Computed values

Within transition-state theory on r2SCAN+rVV10, the reaction [C6H6N]* + ZrCl4 → Cl* + [C6H6N]ZrCl3 at a full inhibitor layer of aniline (bound by aniline + OH* → C6H6N* + H2O; 4.2 per nm²), less one molecule per cell, on amorphous HfO2 with 6.7 OH per nm² (1.19 nm² cell, gas at 10 Pa) (remark: not checked against measurements; from a constrained structure, not a true saddle; in the adsorbed product the ligand only bridges to the surface; one patch of a glass that a learned potential made; the constraint may raise the top; the products lie above the transition state; with estimated vibrations) is found to have a log10 of net reaction events per site per second at 150 °C, disregarding competing reactions of -3.9, a log10 of net reaction events per site per second at 250 °C, disregarding competing reactions of -0.6 and a log10 of net reaction events per site per second at 350 °C, disregarding competing reactions of 1.0.